DFT results

Task: estimate the rev-vdW-DF2 result for the reaction AlH3(N(CH3)3)* → AlH2(N(CH3)3)* + H* on Ru(0001) precovered with 2.5 acac per nm² (1.59 nm² cell, acac: acetylacetonate).
Answer: stretched Al-H bond length in the TS geometry (bond breaking) 2.50 Å, ν_imag of the transition state (magnitude, slab frozen) 414 1/cm, Q_ads^TS (Bader, net) 0.89 e and ZPE correction to the forward barrier -0.09 eV

Task: estimate the rev-vdW-DF2 result for the reaction AlH3(N(CH3)3)* → AlH2(N(CH3)3)* + H* on Al/Ir-terminated IrAl(110) precovered with 3.9 Al per nm² (1.02 nm² surface supercell) (remark: the barrier may be far too high, as the path may not begin at the reactant's lowest pose; the saddle has no imaginary mode on a rigid slab; an earlier saddle may be higher).
Answer: stretched Al-H bond length in the TS geometry (bond breaking) 2.32 Å, Q_ads^TS (Bader, net) -1.20 e and ZPE correction to the forward barrier -0.08 eV

Q: What does rev-vdW-DF2 give for the AlH(CH₃)₂* → Al(CH₃)₂* + H* step on the (101) face of Al/Cu-terminated θ-CuAl₂ (remark: it probably has a faster way to split)?
A: The stretched Al-H bond length in the TS geometry (bond breaking) is 2.77 Å, the ν_imag of the transition state (magnitude, slab frozen) is 205 1/cm, the Q_ads^TS (Bader, net) is -0.12 e and the ZPE correction to the forward barrier is -0.05 eV.

Q: What does rev-vdW-DF2 give for AlH₃Cl* + NiCl* -> AlH₂Cl* + NiHCl* on Al-terminated Ni₂Al₃ (101̄1)?
A: The stretched Al-H bond length in the TS geometry (bond breaking) is 2.63 Å, the TS H···Ni distance (bond formation) is 1.69 Å, the ν_imag of the transition state (magnitude, slab frozen) is 74 1/cm and the ZPE correction to the forward barrier is -0.08 eV.

Q: What does rev-vdW-DF2 give for the elementary step AlH(CH₃)₂* → Al(CH₃)₂* + H* on the Al/Ni-terminated NiAl(110) surface precovered by 3.0 Me-amd nm⁻² (1.64 nm² cell, Me-amd: N,N'-dimethylacetamidinate)?
A: The stretched Al-H bond length in the TS geometry (bond breaking) is 1.96 Å, the ν_imag of the transition state (magnitude, slab frozen) is 140 1/cm, the Q_ads^TS (Bader, net) is -0.01 e and the ZPE correction to the forward barrier is -0.03 eV.